compound	symmetry	case	method	remark	surface energy σ [J m-2]
Mn4CuAl4Ge	P4/m	(211) surface	r²SCAN	-	1.28
(0001) Th4Ir7Cu surface	R-3m, #166	-	r²SCAN	-	1.83
(100) Sc6Mn3Ni6RuGa2 surface	C2/m, #12	-	r²SCAN	-	1.79
(22-41) Ba2Sr3Si7 surface	P-62m, #189	-	r²SCAN	-	0.71
(103) La2ZnO2 surface	I4/mmm, #139	-	r²SCAN	-	0.65
(0001) Co2Ni surface	P-3m1, #164	-	r2SCAN+rVV10	-	2.51
vanadium ditelluride (VTe2)	Pnnm, #58	(121) facet	r2SCAN+rVV10	-	0.84
(100) Ba2BiInO6 surface	Fm-3m, #225	-	r²SCAN	-	1.05
(112) Cd6BeNiCr16S32 surface	Cm, #8	-	r²SCAN	may be polar	0.91
LiGeTe2	P-1	(100) surface	r2SCAN+rVV10	-	0.25
(111) V2Mn3C3 surface	C2/m, #12	-	r²SCAN	-	1.67
YAP (yttrium orthoaluminate)	-	(100) facet	r²SCAN	-	1.68
U2Os3Si	P63/mmc	(10-12) surface	r²SCAN	-	2.07
(001) Ca2RuNbO7 surface	Ima2, #46	-	r²SCAN	-	1.19
(110) SrCaVWO6 surface	P-1, #2	-	r²SCAN	-	1.40
iron(III) selenide (Fe2Se3)	R-3c, #167	(0001) facet	r²SCAN	-	0.18
(110) NiRuSbO6 surface	Cmmm, #65	-	r2SCAN+U	may be polar	1.39
(100) LiAl2H7 surface	C2/c, #15	-	r²SCAN	may be polar	1.76
(0001) Mn5TeCl9 surface	P-3m1, #164	-	r2SCAN+rVV10	-	0.11
(111) ZrWN2 surface	Pnma, #62	-	r²SCAN	-	2.07
(321) Hf9Zn7 surface	Pm-3m, #221	-	r²SCAN	-	1.98
thallium bismuth selenide (TlBiSe2)	P63/mmc, #194	(0001) facet	r2SCAN+rVV10	-	0.33
(100) V5CrGa3N3 surface	C2/m, #12	-	r²SCAN	-	1.61
GeS	P63mc	(10-11) surface	r²SCAN	perhaps lowered by a distortion	0.22
HfPtCu	Cmcm	(010) surface	r²SCAN	-	1.83
Zn2SnGeP4	I-4	(121) surface	r²SCAN	-	0.89
silicon diiodide (SiI2)	R-3, #148	(21-31) facet	r²SCAN	perhaps lowered by a distortion	0.02
(10-11) Hf2Mn3Al surface	R-3m, #166	-	r²SCAN	-	2.07
Pt12(BF4)(PO4)(SO4)10	P2	(100) surface	r²SCAN	may be polar	0.61
(110) ScPdAs surface	F-43m, #216	-	r²SCAN	-	1.44
dicalcium hexaborate (Ca2B6O11)	P4bm, #100	(201) facet	r²SCAN	-	0.87
full-Heusler Fe2TiGe	Fm-3m	(100) surface, no spin	r²SCAN	may be polar	3.21